First-principles data

When β-CoAl is calculated with WC, the volume is 11.3 Å³/atom. When the Ge(Si)[0] defect (site 1 of 2) in SnGeSiN4 [Pm, monoclinic] (pure-element reservoirs, 28-atom supercell) is calculated with r2SCAN, the defect formation energy is 2.45 eV. We ran PBE on a neutral Zn vacancy in MgZnSe2 [P3m1] (36-atom cell) and found that its mean outward shift of the defect site's first shell of neighbours is 0.059 Å and its largest shift of a host atom is 0.185 Å. When the (100) surface plane of NiCuAl2 [Imm2, orthorhombic] (5.5 Å thick layer) is calculated with PBEsol, the mean distance to the nearest neighbour is 2.376 Å, the distance between the film's outermost nuclei is 4.371 Å and the shortest distance between two atoms is 2.353 Å. When CaPbZrHfO6 [R3m] is calculated with r2SCAN, the hole mass (harmonic mean over directions) is 1.616 m_e. When the (100) surface plane of tetragonal HfO2 (9.0 Å thick layer) is calculated with HSEsol, the ionization energy is 6.15 eV. We ran PET-OMat-S (machine-learned potential) on Nb2W4Mo [Fmm2, orthorhombic] and found that its volume is 16.6 Å³/atom. We ran PBEsol on MgCdZn6O8 [Imm2, orthorhombic] and found that its hole mass (harmonic mean over directions) is 0.572 m_e and its energy of mixing from MgZn3O4 and CdZn3O4 in the Amm2 structure is 1.207 meV/atom. When a 2D sheet of InGaSe2 [P-3m1, trigonal] (1-layer-thick film) is calculated with HSE06@PBE, the calculated band gap is 2.35 eV. We ran PBEsol on the K(Ba) defect in BaSrPt2As2 [P-3m1, trigonal] (substituted fraction x = 1/4) (remark: doubtful) and found that its density of states within about 0.4 eV of the Fermi level is 0.545 states/eV per atom. When the (001) surface of TaFeP [Pnma] (13.7 Å film) is calculated with LDA (remark: doubtful), the density of states within about 0.2 eV of the Fermi level is 0.720 states/eV per atom. We ran r2SCAN on a 2D sheet of GeSSe [P2/m, monoclinic] (2-layer slab) and found that its ionization energy is 5.95 eV.